With rVV10, we obtain for a sheet of SnZnS2 in Cm (1 layer) a ΔHf of -0.44 eV atom⁻¹. Calculations on RhPt3 in I4/mmm with MACE-MPA-0 (machine-learned potential) yield a ΔHf of -0.02 eV atom⁻¹. Calculations on Al2As2InN in P3m1, trigonal with r2SCAN yield a ΔHf of -0.46 eV atom⁻¹. With PBEsol, we obtain for SnGe2SiSeS7 in P1 a ΔHf of -0.40 eV atom⁻¹. Calculations on HgGa2Se2 in C2/m with TM (remark: doubtful: it includes the strain energy of another functional's geometry) yield a ΔHf of -0.39 eV atom⁻¹. Calculations on Br2Cs2ORb2 in I4/mmm, tetragonal with MACE-MPA-0 (machine-learned potential) yield a ΔHf of -1.56 eV atom⁻¹. Calculations on ordered TiTa0.5Nb0.5O4 in Immm, orthorhombic with r2SCAN yield a ΔHf of -3.09 eV atom⁻¹. With LDA, we obtain for Ca3Zn in Pnma (remark: doubtful: it includes the strain energy of another functional's geometry) a ΔHf of -0.02 eV atom⁻¹. Calculations on Ag2BaGa2Mg2 in R-3m, rhombohedral with PET-MAD-S 1.6 (machine-learned potential) yield a ΔHf of -0.33 eV atom⁻¹. Calculations on BPRu2Y in Cmcm, orthorhombic with LDA (remark: doubtful: it includes the strain energy of another functional's geometry) yield a ΔHf of -0.73 eV atom⁻¹. Calculations on Nb4Cu8AlGa3 in I4/mmm with PBEsol yield a ΔHf of -0.07 eV atom⁻¹. With r2SCAN+SOC, we obtain for MoTa in Pmmm, orthorhombic (remark: doubtful: it includes the strain energy of another functional's geometry) a ΔHf of -0.18 eV atom⁻¹.